Within DD-r²SCANH with spin-orbit coupling, CuInSi₄P₄ [#1] is found to have a computed energy gap of 1.4 eV.
Within r2SCAN meta-GGA, CoRh₂Zn [#123] is found to have a bulk modulus B of 201 GPa.
La7BiTi8Sb8O48 [P312] was studied in HSE06 hybrid DFT, where its magnetic moment equals 0.0 Bohr magnetons per atom.
Within r2SCAN meta-GGA, the (0001) surface of Ru3Pt2 [P63/mmc] is found to have a non-dissociative H₂O adsorption energy with the r2SCAN functional of -0.26 eV.
Within r2SCAN meta-GGA, Ta₃W₅Pt [#129] is found to have a formation energy of -0.2 eV/atom.
ordered Cs₀.₅Rb₀.₅Hf₂Zr₂N₅ [#26] was studied in r²SCAN+rVV10, where its theoretical density equals 8.77 g/cm³, its decomposition energy (negative if stable) equals 17 meV per atom, its cohesive energy (E_coh) equals 6.77 eV/atom and its N(EF) equals 0.04 per eV per atom.
Ca4Zn4As2Te3Se2 [P-3m1] was studied in r²SCAN+rVV10, where its theoretical density equals 4.83 g/cm³, its decomposition energy (negative if stable) equals 105 meV per atom and its cohesive energy (E_coh) equals 3.49 eV/atom.
LiIn₂AlSb₂Te₂ [#113] was studied in HSE06 hybrid DFT, where its computed energy gap equals 1.3 eV.